We ran PBEsol ΔSCF on r2SCAN+rVV10 geometries on a Cl atom (bonded to N of the surface) of reacted Cl2 (split into Cl (on Al) and Cl (on N)) on bare AlN (101̄0) substrate (surface coverage 1.08 nm⁻²) (remark: its lab check passed, but had no case like this; other products may be lower; less sure, as electrons probably drifted into a level that the hole pulls down) and found that its binding energy E_b of the chlorine 2p3/2 level with respect to the vacuum level of the surface without adsorbates (calibrated to one measured line) is 205.53 eV.